Within HSE06, a nearest-neighbor Sn_Si–Cu_i pair in quartz (silica) (P3221) (charge +2, spin 1/2, about C1 symmetry, nucleus: Cu with 4 O at 1.87 to 2.22 Å, part of the defect and with the most spin) (remark: transition-metal guests' couplings missed their lab check; much of the isotropic part may be the PAW potential's error; the orbital term is left out, and may be large) is found to have a ⁶³Cu isotropic hyperfine constant of 36.5 MHz.
Within PBEsol on HSE06 geometries, a nearest-neighbor S_O–Cu_i pair in monoclinic hafnium oxide (charge 0, spin 1/2, on the O site with 3 Hf at a mean 2.08 Å, about C1 symmetry, nucleus: Cu with 2 O at 1.98 to 2.31 Å, 1 S at 2.20 Å and 4 Hf at 2.65 to 2.84 Å, part of the defect and with the most spin) (remark: transition-metal guests' couplings missed their lab check; this charge is never the stable one) is found to have a ⁶³Cu isotropic hyperfine constant of 2039 MHz and an anisotropic part (A∥ − A_iso)/2 of the ⁶³Cu hyperfine interaction of 37.8 MHz.
A nearest-neighbor Cu_Zn–Na_Zn pair in wurtzite zinc oxide (charge -1, spin 1/2, about Cs symmetry, nucleus: Cu with 4 O at 1.86 to 2.00 Å, part of the defect and with the most spin) was studied in PBEsol on HSE06 geometries (remark: transition-metal guests' couplings missed their lab check; much of the isotropic part may be the PAW potential's error; the orbital term is left out, and may be large), where its ⁶³Cu isotropic hyperfine constant equals -131 MHz.